First-principles data

[r2SCAN] Sn2Pb3Se5 (C2/m): formation energy = -0.57 eV/atom
[PBE] VSn2S6, sheet, +2% biaxial strain in its plane (remark: doubtful): work function = 5.95 eV
[mBJ] AlScYN3 (Amm2) (remark: doubtful): hole mass (harmonic mean over directions) = 0.521 m_e
[PBE+D3(BJ)] ordered WReSe3.5Te0.5 (P3m1): volume = 20.3 Å³/atom
[PW91] HfSi3C2Ge2 (P3m1), at 4 GPa: density of states within about 0.2 eV of the Fermi level = 0.261 states/eV per atom
[LAK] LaYAl2O6 (R32): calculated smallest direct gap = 5.194 eV
[r2SCAN] Mn3BN3 (P4/mmm) (remark: doubtful: it includes the strain energy of another functional's geometry): formation energy = -0.30 eV/atom
[r2SCAN] Ag2Nb (I4/mmm), at 9 GPa: volume = 16.3 Å³/atom